DFT results

- IrMnMoSi (space group F-43m, cubic): SevenNet-l3i5 (machine-learned potential) polycrystalline longitudinal sound velocity 5.100 km s⁻¹, vt (polycrystal) 2.279 km s⁻¹, ΘD (elastic) 322.6 K
- Zn2HgMgSeS3 (space group Cm, monoclinic): PBEsol polycrystalline longitudinal sound velocity 4.324 km s⁻¹, vt (polycrystal) 2.104 km s⁻¹, ΘD (elastic) 250.1 K
- Ir3Mn3Zr3SiGe2 (space group Imm2, orthorhombic): PBEsol polycrystalline longitudinal sound velocity 5.366 km s⁻¹, vt (polycrystal) 2.649 km s⁻¹, ΘD (elastic) 363.9 K
- Sn8Ni3CoPd2 (space group P1, triclinic): PBEsol polycrystalline longitudinal sound velocity 4.458 km s⁻¹, vt (polycrystal) 2.308 km s⁻¹, ΘD (elastic) 291.6 K